Computed values

According to r²SCAN+rVV10, trimethylgallium adsorbed on clean RuAl(110) (associative (non-dissociative) adsorption at 1.00 nm⁻²) (remark: at best metastable, as a reacted form is lower in r2SCAN+rVV10) has a shortest bond from adsorbate Ga to surface Al of 2.66 Å, a shortest bond from adsorbate Ga to surface Ru of 2.56 Å, a shortest bond from adsorbate C to surface Ru of 2.30 Å, a largest change in Ga-C bond length on adsorption of 0.298 Å and a largest change in C-H bond length on adsorption of 0.022 Å.